DFT results

1. monoclinic Hf2Mo2C3 in C2/m, no. 12, (110)-oriented surface, 9.0 Å film: DFT-PBEsol surface energy per unit area 3.11 J/m^2
2. B5P2AsSb2 in Imm2, (010) surface, 3.4 Å film: DFT-HSE06 (remark: doubtful: it includes the strain energy of another functional's geometry) surface energy per unit area 0.85 J/m^2
3. YLF (LiYF4), (001)-oriented surface, 13.3 Å film: r2SCAN+SOC surface energy per unit area 0.83 J/m^2
4. hcp Ca in P63/mmc, (0001) surface, 9.6 Å film: DFT-HSE06 (remark: doubtful: it includes the strain energy of another functional's geometry) surface energy per unit area 0.46 J/m^2
5. BaIrO3 in P63mc, (10-10) surface, 9.9 Å film: DFT-PBEsol surface energy per unit area 0.48 J/m^2
6. rhombohedral FrLuSe2 in R-3m, no. 166, (11-20)-oriented surface, 4.1 Å film: PET-MAD-S 1.6+D3(BJ) (machine-learned potential) surface energy per unit area 0.39 J/m^2
7. cubic WMnFeAl in F-43m, no. 216, (110)-oriented surface, 6.2 Å film: DFT-HSE06 (remark: doubtful: it includes the strain energy of another functional's geometry) surface energy per unit area 1.86 J/m^2
8. tetragonal TaPt2 in I4/mmm, no. 139, (110)-oriented surface, 4.8 Å film: HSE03+SOC (remark: doubtful: it includes the strain energy of another functional's geometry) surface energy per unit area 1.92 J/m^2
9. orthorhombic BaSr2Pd in Cmcm, no. 63, (001)-oriented surface, 15.5 Å film: WC (remark: doubtful: it includes the strain energy of another functional's geometry) surface energy per unit area 0.38 J/m^2
10. ZrPd5In4 in P4/mmm, (101) surface, 6.5 Å film: DFT-HSE06 (remark: doubtful: it includes the strain energy of another functional's geometry) surface energy per unit area 1.40 J/m^2
11. tetragonal TiNbCN in I41md, no. 109, (110)-oriented surface, 7.7 Å film: BEEF-vdW (remark: doubtful: it includes the strain energy of another functional's geometry) surface energy per unit area 2.99 J/m^2
12. monoclinic Sr2N2Cl in C2/c, no. 15, (010)-oriented surface, 6.1 Å film: PET-OMat-S (machine-learned potential) surface energy per unit area 0.53 J/m^2
13. tetragonal TaCoNi in I4mm, no. 107, (100)-oriented surface, 7.8 Å film: PET-OMat-S (machine-learned potential) surface energy per unit area 2.65 J/m^2
14. BaAgCuSb2 in P4/nmm, (100) surface, 9.4 Å film: DFT-PBEsol surface energy per unit area 0.70 J/m^2
15. orthorhombic Hf3Pd2NiGaAl2 in Amm2, no. 38, (010)-oriented surface, 18.2 Å film: DFT-r2SCAN surface energy per unit area 2.15 J/m^2
16. tetragonal LaSbO4 in I41/a, no. 88, (001)-oriented surface, 5.8 Å film: DFT-r2SCAN surface energy per unit area 0.88 J/m^2
17. hexagonal Ti4NiGaN2 in P-6m2, no. 187, (11-20)-oriented surface, 4.4 Å film: DFT-r2SCAN surface energy per unit area 2.24 J/m^2
18. monoclinic GaAl2AsSb2 in Cm, no. 8, (010)-oriented surface, 6.4 Å film: PET-OMat-S (machine-learned potential) surface energy per unit area 0.56 J/m^2
19. tetragonal CuAl2AsSe2 in I-4m2, no. 119, (100)-oriented surface, 5.9 Å film: PET-OMat-S (machine-learned potential) surface energy per unit area 0.56 J/m^2
20. fergusonite LuNbO4 in C2/c, (110) surface, 4.7 Å film: r2SCAN+D3(BJ) (remark: doubtful: it includes the strain energy of another functional's geometry) surface energy per unit area 1.36 J/m^2
21. tetragonal AcZnAsO in P4/nmm, no. 129, (101)-oriented surface, 11.3 Å film: BEEF-vdW (remark: doubtful: it includes the strain energy of another functional's geometry) surface energy per unit area 0.76 J/m^2
22. tetragonal PdAg4Zn5 in P4/mmm, no. 123, (101)-oriented surface, 9.1 Å film: MACE-MPA-0 (machine-learned potential) surface energy per unit area 0.99 J/m^2
23. hexagonal ThPtIn in P-62m, no. 189, (10-10)-oriented surface, 6.5 Å film: DFT-PBEsol surface energy per unit area 1.60 J/m^2
24. V2Pt3 in I4/mmm, (110) surface, 3.8 Å film: HSEsol (remark: doubtful: it includes the strain energy of another functional's geometry) surface energy per unit area 2.87 J/m^2
25. orthorhombic RbInPo in Cmcm, no. 63, (110)-oriented surface, 8.9 Å film: DFT-HSE06 (remark: doubtful: it includes the strain energy of another functional's geometry) surface energy per unit area 0.33 J/m^2
26. monoclinic Ag4CuAl3 in P2/m, no. 10, (110)-oriented surface, 4.9 Å film: DFT (LDA) (remark: doubtful: it includes the strain energy of another functional's geometry) surface energy per unit area 1.12 J/m^2
27. orthorhombic In5Al in Cmmm, no. 65, (100)-oriented surface, 10.1 Å film: BEEF-vdW (remark: doubtful: it includes the strain energy of another functional's geometry) surface energy per unit area 0.31 J/m^2
28. orthorhombic Co3Si in Cmcm, no. 63, (010)-oriented surface, 7.3 Å film: DFT-PBEsol surface energy per unit area 2.95 J/m^2
29. monoclinic In3NAsSb in Cm, no. 8, (010)-oriented surface, 6.1 Å film: PET-OMat-S (machine-learned potential) surface energy per unit area 0.43 J/m^2
30. tetragonal Mg5Zn4 in I4/mmm, no. 139, (100)-oriented surface, 8.7 Å film: PET-MAD-S 1.6 (machine-learned potential) surface energy per unit area 0.78 J/m^2
31. orthorhombic K2AgVS4 in Fddd, no. 70, (010)-oriented surface, 12.8 Å film: DFT-r2SCAN surface energy per unit area 0.25 J/m^2
32. orthorhombic BiPO4 in Cmcm, no. 63, (100)-oriented surface, 7.0 Å film: HSEsol (remark: doubtful: it includes the strain energy of another functional's geometry) surface energy per unit area 0.36 J/m^2